{"formula": "4H-silicon carbide", "case": "Ir interstitial defect, 4H polytype, charge 0, spin 1/2, about C1 symmetry", "xc": "DD-PBE0 on HSE06 geometries", "integrated spin density summed over all C sites [electrons]": 0.55, "integrated spin density summed over all Ir sites [electrons]": 0.24, "integrated spin density summed over all Si sites [electrons]": 0.20}